Calculations on tetragonal CrV3 in P4/mmm, tetragonal with DFT (r2SCAN) yield a wavenumber of the lowest-lying optical phonon at the Brillouin zone centre (negative if imaginary) of 142.0 cm-1.
Calculations on orthorhombic BIr2 in Pnnm, orthorhombic with DFT (PBEsol) yield a wavenumber of the lowest-lying optical phonon at the Brillouin zone centre (negative if imaginary) of -74.26 cm-1.
With DFT (PBEsol), we obtain for rhombohedral CsF3Sn in R3c, rhombohedral a wavenumber of the lowest-lying optical phonon at the Brillouin zone centre (negative if imaginary) of 53.93 cm-1, a one-third of the trace of the high-frequency dielectric tensor of 2.836, a zero-frequency electronic refractive index (directional average) of 1.684 and a birefringence (ne − no) of 0.004.
Calculations on orthorhombic AlSc3Si2 in Immm, orthorhombic with DFT (r2SCAN) yield a wavenumber of the lowest-lying optical phonon at the Brillouin zone centre (negative if imaginary) of 155.7 cm-1.